DFT results

TiMgSiO5 (space group Cc, no. 9) by MACE-MPA-0 (machine-learned potential) => volume 11.6 Å³/atom
Al2InSc3N6 (space group P-3m1, no. 164) by vdW-DF2 => volume 11.2 Å³/atom
ordered MgCd1.5Zn0.5Sc (space group P-4m2, no. 115) by SG4 => volume 19.7 Å³/atom
CuRhTi (space group C2/c, no. 15), (010) in-plane biaxial strain of +1.5% by hybrid DFT (HSE06) => volume 14.1 Å³/atom